* Si-site Ti at the commensurate MoSi2(110)/TaN(0001) heterointerface, with tetragonal MoSi2 and Ta-terminated TaN of WC type, one solute atom per 0.71 nm², matched at 4:9 surface cells, rotated by 0.1°, TaN strained by 2.8% and 2.5%: r²SCAN (remark: not checked against measurements; an idealized interface, with no sites tried inside the TaN; the host has moments that may be an artifact; the conductor would break within itself first) free-surface segregation energy from a substitutional site in bulk MoSi2 (negative if bound) (solute on the TaN fracture surface) -0.20 eV
* bilayer of GaSe-type GaInSe2 (Se-Ga-In-Se from the bottom) on ZrSe2 in AbC BccB stacking, sites lettered from the bottom, anions in capitals, strained to a common lattice: optB86b-vdW (remark: not checked against measurements) valence band maximum relative to the vacuum above -6.042 eV, conduction band minimum relative to the vacuum above -5.505 eV
* gas-phase reaction CuCp(PF3) → CuCp + PF3: a collision-limit estimate on ωB97M(2)//PBE0-D3(BJ) (remark: not checked against measurements) log10 of an upper bound on the high-pressure rate constant in s⁻¹ (200 °C) -4.9, log10 of an upper bound on the high-pressure rate constant in s⁻¹ (300 °C) -0.8, log10 of an upper bound on the high-pressure rate constant in s⁻¹ (400 °C) 2.1
* α-quartz SiO2, vacancy–zirconium defect pair (VSi–ZrSi), in its lowest form at each charge: DD-r2SCAN (remark: not checked against measurements) transition level above valence band (0/-1) 3.86 eV
* ZrSiO4 (#141), interstitial hydrogen (H_i), charge 0, spin 1/2, about C1 symmetry, nucleus: O with 1 Si at 1.64 Å and 2 Zr at 2.19 to 2.31 Å, 4.02 Å from the atom with the most spin: PBEsol on HSE06 geometries (remark: this charge is never the stable one) isotropic ¹⁷O hyperfine coupling a -5.98 MHz, axial ¹⁷O hyperfine coupling b (A∥ = a + 2b) -0.17 MHz, quadrupole coupling eQVzz/h of ¹⁷O -2.23 MHz, net spin on the atom (in its Voronoi cell) 0.003 electrons
* fluorine-passivated β-Ga2O3(010) with 11.6 fluorine atoms per nm², reaction Ga(tfac)2* + F* + Htfac(g) → Ga(tfac)3* + HF(g) (tfac = trifluoroacetylacetonate) at a top Ga atom (originally bonded to 3 F and 2 O), 1.37 nm² cell: ωB97M-V//r2SCAN+rVV10 (remark: not checked against measurements; a state may be metastable; crowded by its periodic images; the surface is metastable, as it has a lower form) reaction energy of the ligand's uptake 0.53 eV
* uncovered, distorted (100) face of TaN in its cubic phase, C atom (bonded to H and 2 C, and to Ta of the surface; C-C 1.37 to 1.48 Å, C-surface Ta 2.82 Å; one of 4 alike) of intact adsorbed benzene, coverage 0.65 per nm²: r2SCAN on r2SCAN+rVV10 geometries (remark: the thin slab distorts; the surface is metastable, as it has a lower form) Bader charge of C (ground state) -0.16 e, Bader charge of C (with the core hole, counting its charge) -1.25 e, adsorbate's gain of Bader electrons with the core hole (which overstates the charge transfer) 0.75, range of the initial-state C 1s shifts over the like atoms (highest less lowest) 0.07 eV
* AlN, nitrogen–scandium defect pair (N_i–Sc_Al), charge +1, spin 1, about Cs symmetry: r2SCAN on HSE06 geometries (remark: such values missed their lab check; not corrected for spin contamination; values under 150 MHz may be the supercell's) zero-field splitting D (spin-spin part only) 21168 MHz, size of the zero-field splitting E (spin-spin part only) 40 MHz
* TaBr5 + SiH(CH3)3 → TaHBr4 + SiBr(CH3)3 (gas-phase ligand exchange): ωB97M-V//ωB97X-D3(BJ) (remark: not checked against measurements) reaction enthalpy at 298 K -4.7 kJ/mol, Gibbs energy of reaction at 100 °C and 1 bar -9.9 kJ/mol, Gibbs energy of reaction at 200 °C and 1 bar -11.5 kJ/mol, Gibbs energy of reaction at 300 °C and 1 bar -13.2 kJ/mol, Gibbs energy of reaction at 400 °C and 1 bar -14.8 kJ/mol
* bare TiN(111), ending in Ti, surface Ti atom (bonded to 3 N, and to O of the adsorbate; level with the adsorbate-free surface's top heavy atom; one of 6 alike) beside reacted RuO4 (split into Ru (on Ti) and 4 × O (on Ti)), coverage 1.08 per nm²: r2SCAN+rVV10 (remark: other products may be lower) shortest bond length Ti-N 2.06 Å, longest bond length Ti-N 2.14 Å, bond length Ti-O (to the adsorbate) 1.94 Å
* α-Al2O3 (R-3c), Si on Al's site next to Zr on Al's site, charge +1, spin 1/2, about C1 symmetry: HSE06 (remark: this charge is never the stable one) net spin on all the Al atoms 0.04 electrons, net spin on all the O atoms 0.26 electrons, net spin on all the Si atoms 0.01 electrons, net spin on all the Zr atoms 0.69 electrons
* clean (100) face of silicon with p(2×2)-ordered buckled dimers, band of the rock of CH3 bonded to Si (mixed with the antisymmetric Si-C stretch of CH3 bonded to Si; the 2nd highest in wavenumber of 3 such; one mode per cell) at the reacting site after the step SiMe3Cl → SiMe3* + Cl*, 1.2 nm² cell: rev-vdW-DF2 (remark: not checked against measurements; the product may have lower forms) infrared intensity (per cell, field normal to the surface) 0.8 km/mol
* Si4O5N2/Si(001), Si atom (bonded to 1 H at 1.53 Å, 1 O at 1.64 Å and 2 Si at 2.35 to 2.38 Å; 2.2 Å from the defect's centre; 1.0 Å into the Si from the interface) at a regular Si-Si bond with added F (charge 0; spin moment 1 μB; 0.9 Å into the Si from the interface) in a stack: HSE06 ΔSCF (remark: atoms' shifts narrowly missed their lab check; one small model of the interface; the mean of any spin-split line; a bond of the stack has broken; the frozen core made Si's shifts 12% too large in test molecules) core-level Si 2p binding-energy shift (relative to the mean line inside the Si without the defect) 1.06 eV
* aqueous-phase association [TeO(OH)2(H2O)] + C2H4O2 ⇌ [Te(C2H3O2)(OH)3(H2O)], ligand, in any protonation state: acetate: ωB97M-V/C-PCM//B3LYP-D4 with no outer waters (remark: not checked against measurements, and ωB97M-V/SMD's mean absolute error on binding constants is 9.3 log units) log10 of the equilibrium constant at 25 °C 2.5
* CuAu-I ordered InGaAs2 (P-4m2), Ir on Ga's site, In and Ga in alternate (001) planes (the real alloy is mostly random), charge +2, atom: In with 4 As at 2.61 to 2.70 Å, 4.2 Å from the defect: r²SCAN Bader charge of In (ground state) 0.69 e, change in the Bader charge of In (from the perfect crystal) -0.02 e
* TaC (#225), freestanding 1.93 nm thick membrane with (111) surface orientation, made, 15 atomic layers, both faces Ta-terminated, 300 K, current along [10-1]: PBEsol on rescaled r2SCAN geometries (remark: not checked against measurements) ballistic conductance per width 14.6 G₀/nm, ballistic conductance per cross-sectional area 0.589 ×10¹⁵ S/m², ratio to the bulk's ballistic conductance per area 0.544, ratio to the bulk's conductivity (at the same constant relaxation time) 0.274